First-principles data

Within r2SCAN, a Ga atom (bonded to 4 O; 1.80 Å from the defect) at an O vacancy (charge +2; the missing O was bonded to 1 In, 1 Ga and 1 Zn; nearest metals Ga at 1.8 Å, Zn at 1.8 Å, In at 2.2 Å, Zn at 2.8 Å and Zn at 3.3 Å) in a-InGaZnO₄ at a low density of 5.53 g/cm³ (remark: such values missed their lab check; a learned potential made the glass) is found to have a gallium-71 quadrupolar coupling C_Q of 12.5 MHz and an EFG tensor asymmetry of 0.71.